| compound | symmetry | functional | volume per atom [A^3/atom] |
|---|---|---|---|
| orthorhombic HfMoN2 | Pnma | DFT (PBEsol) | 10.6 |
| orthorhombic ordered Sb2S1.5Se1.5 | Pmc21 | rev-vdW-DF2 | 25.5 |
| Ti3NbAl12 | Im-3m | DFT (PBEsol) | 15.5 |
| orthorhombic Ca2PdPt5Al4 | Cmmm | DFT (r2SCAN) | 17.6 |
| Ti5Zn4Al | P4/mmm | PET-OMat-S (machine-learned potential) | 15.7 |
| CoPt4Zn | P4/mmm | PET-OMat-S (machine-learned potential) | 14.6 |
| Mg2CdZnS3Te | Pm | DFT (PBEsol) | 24.4 |
| monoclinic InAl5As6 | Pm | DFT (PBEsol) | 23.7 |